DD-RSH-CAM predicts that a sodium interstitial in α-Si<sub>3</sub>N<sub>4</sub> has a r<sub>min</sub>(Na–N), charge state q = +1 of 2.36 Å. HSE06 predicts that substitutional sodium on the boron site in hexagonal BN has a r<sub>min</sub>(Na–N), charge state q = -2 of 2.13 Å and a Δr(Na) from the lattice site, q = -2 of 0.97 Å.